Computed values

| crystal | symmetry | method | result |
|---|---|---|---|
| Au5Mn2Pd | Pbam, #55 | DFT-r2SCAN | Pd quadrupolar coupling constant CQ (absolute value) 54.0 MHz; highest Pd NQR frequency 16.2 MHz |
| Hf2MgZr2 | Cmcm, #63 | DFT-r2SCAN | Hf quadrupolar coupling constant CQ (absolute value) 768 MHz; highest Hf NQR frequency 156 MHz; principal component of the electric field gradient at the zirconium site -2.51 ×10²¹ V/m²; η of the EFG at Zr 0.48; Zr quadrupolar coupling constant CQ (absolute value) 10.7 MHz; highest Zr NQR frequency 3.07 MHz |
| AsBi2Ti6 | P-62m, #189 | DFT-r2SCAN | As quadrupolar coupling constant CQ (absolute value) 33.1 MHz; highest As NQR frequency 16.6 MHz |
| AuBaLaS3 | Cmcm, #63 | r2SCAN+rVV10 | La quadrupolar coupling constant CQ (absolute value) 19.7 MHz; highest La NQR frequency 4.23 MHz |
| vanadium(IV) sulfide | P-6m2, #187 | r2SCAN+rVV10 | S quadrupolar coupling constant CQ (absolute value) 9.02 MHz; highest S NQR frequency 4.51 MHz |
| BaCuSn2 | Cmcm, #63 | DFT-r2SCAN | Cu quadrupolar coupling constant CQ (absolute value) 6.12 MHz; highest Cu NQR frequency 3.06 MHz; principal component of the electric field gradient at the tin site 6.09 ×10²¹ V/m²; η of the EFG at Sn 0.14 |
| C26H28Cl2CuN4Se4 | P-1, #2 | r2SCAN+rVV10 | Cl quadrupolar coupling constant CQ (absolute value) 25.3 MHz; highest Cl NQR frequency 12.8 MHz |
| Al3InLa2Zn4 | P-4m2, #115 | DFT-r2SCAN | In quadrupolar coupling constant CQ (absolute value) 171 MHz; highest In NQR frequency 28.4 MHz |
| CoMn2Rh9 | P4/mmm, #123 | DFT-r2SCAN | Co quadrupolar coupling constant CQ (absolute value) 35.2 MHz; highest Co NQR frequency 7.54 MHz |
| Ag2AlInPd2Ti2 | P-4m2, #115 | DFT-r2SCAN | Al quadrupolar coupling constant CQ (absolute value) 2.59 MHz; highest Al NQR frequency 0.775 MHz |
| C12H26Cl4N2O2Pt | P-1, #2 | r2SCAN+rVV10 | O quadrupolar coupling constant CQ (absolute value) 9.73 MHz; highest O NQR frequency 2.83 MHz |
| W2BeB | Amm2 | DFT-r2SCAN | B quadrupolar coupling constant CQ (absolute value) 0.074 MHz; highest B NQR frequency 0.038 MHz |